{"compound": "AgSn2As3", "space_group": "Cc", "system": "(010) surface", "method": "the study of adsorption in HSE06 (starting from r²SCAN+rVV10's structures)", "HSE06 adsorption energy of COOH [eV]": -0.39, "HSE06 adsorption energy difference (COOH minus HCOO) [eV]": 0.342, "HSE06 adsorption energy of HCOO [eV]": -0.73}
{"compound": "TaNiP", "space_group": "Pnma, No. 62", "system": "(210) surface plane", "method": "the study of adsorption in HSE06 (starting from r²SCAN's structures)", "HSE06 adsorption energy of COOH [eV]": -1.53, "HSE06 adsorption energy difference (COOH minus HCOO) [eV]": 1.043, "HSE06 adsorption energy of HCOO [eV]": -2.57}
{"compound": "TaNiP2", "space_group": "Pnma, No. 62", "system": "(001) surface plane", "method": "the study of adsorption in HSE06 (starting from r²SCAN's structures)", "HSE06 adsorption energy of COOH [eV]": -0.74, "HSE06 adsorption energy difference (COOH minus HCOO) [eV]": 0.255, "HSE06 adsorption energy of HCOO [eV]": -0.99}
{"compound": "CsAg", "space_group": "R-3m, No. 166", "system": "(0001) surface plane", "method": "the study of adsorption in HSE06 (starting from r²SCAN's structures)", "HSE06 adsorption energy of COOH [eV]": -1.05, "HSE06 adsorption energy difference (COOH minus HCOO) [eV]": 1.828, "HSE06 adsorption energy of HCOO [eV]": -2.88}